{"compound": "Ti4Ta2Nb5 (01-1)", "space_group": "P-1, triclinic", "method": "DFT-r2SCAN", "surface energy [J/m2]": 2.24}
{"compound": "Ti6ON2 (012)", "space_group": "Pnnm, orthorhombic", "method": "DFT-r2SCAN", "surface energy [J/m2]": 2.68}
{"compound": "Sr2Mg12Pt7 (0001)", "space_group": "P-6, hexagonal", "method": "DFT-r2SCAN", "surface energy [J/m2]": 0.99}
{"compound": "Al31Bi (111)", "space_group": "Pm-3m, cubic", "method": "DFT-r2SCAN", "surface energy [J/m2]": 0.79}